Computed values

Within PBEsol+D3, Ge₃SiO₈ (C2/m) is found to have a mean atomic volume of 9 Å^3/atom.
Within DFT-PBEsol, HfSn₂Ge₃Si₂O₁₆ (Pmm2) is found to have a mean atomic volume of 10 Å^3/atom.
Within DFT-r2SCAN, Sn₂Si₄C₅Ge (Cm) is found to have a mean atomic volume of 14 Å^3/atom.
Zn₂SeTe (P3m1) was studied in DFT-PBE, where its mean atomic volume equals 27 Å^3/atom.
Within DFT-PBE, ZnCdMg₂S₄ (P3m1) is found to have a mean atomic volume of 23 Å^3/atom.
Within PET-MAD-S 1.6 (machine-learned potential), Nb₃Ta₃C₂N (P3) is found to have a mean atomic volume of 14 Å^3/atom.
In2Ga3As5 (C2) was studied in DFT-PBEsol, where its mean atomic volume equals 25 Å^3/atom.
Within SevenNet-l3i5 (machine-learned potential), TiSiO₄ (Pmn2₁) is found to have a mean atomic volume of 9 Å^3/atom.
PtAgNaH₄ (I4̄m2) was studied in DFT (LDA), where its mean atomic volume equals 11 Å^3/atom.
HgCd₂Te₃ (Pm) was studied in PET-OMAD-S (machine-learned potential), where its mean atomic volume equals 34 Å^3/atom.
Within DFT-PBE, AlGaN₂ (Cm) is found to have a mean atomic volume of 11 Å^3/atom.
Within DFT-PBEsol, Sn₄S₅Te₃ (Cm) is found to have a mean atomic volume of 26 Å^3/atom.